| crystal | case | theory | remark | result |
|---|---|---|---|---|
| Si0.5Ge0.5(100)-(2×1), with one F on each dimer atom | etch step (*Ge)2GeF2 + F2(g) → (*Ge)GeF3 + *GeF (F2 breaking the Ge-Ge back bond; once the site has reacted with 1 F2), periodic surface cell, 1.22 nm² in area | r2SCAN+rVV10 | one random arrangement of the alloy | length of the new Ge-F bond in the product (shorter of two) 1.77 Å; length of the new Ge-F bond in the product (longer of two) 1.84 Å |
| Ge(111) surface with each topmost Ge atom bonded to one H atom | etch step (*Ge)3GeH + HF(g) + NH3(g) → (*Ge)3GeF + H2(g) + NH3(g) (HF replacing H, with NH3 as the proton's relay), simulation box with 1.25 nm² in-plane area | r2SCAN+rVV10 | - | r(Ge–F) (newly formed bond, product) 1.77 Å |